- Ga1 P1 [F-43m], Bi_P at the (110) APB, after sliding sideways from the ideal structure, charge 0: r2SCAN (VASP) defect relaxation volume away from the fault, in the bulk-like region 17.2 Å3